Computed values

Q: What does r2SCAN with HSE06 band edges give for substitutional Ba on the Cs site in orthorhombic cesium tetrafluoroantimonate(III) (Pbam, No. 55) (Wyckoff site 4h, x = 0.14, y = 0.76, z = 0.5, growth conditions giving the lowest defect formation energy)?
A: The formation energy ΔE_f with the Fermi level at the center of the bandgap is 0.64 eV.

Task: estimate the HSE06 + spin-orbit coupling result for p-type transport in orthorhombic perovskite zinc metagermanate.
Answer: thermopower at 600 K for a doping level of 1e+18 cm⁻³ 813 μV K⁻¹, thermopower at 600 K for a doping level of 1e+19 cm⁻³ 615 μV K⁻¹, thermopower at 600 K for a doping level of 1e+20 cm⁻³ 417 μV K⁻¹ and thermopower at 600 K for a doping level of 1e+21 cm⁻³ 223 μV K⁻¹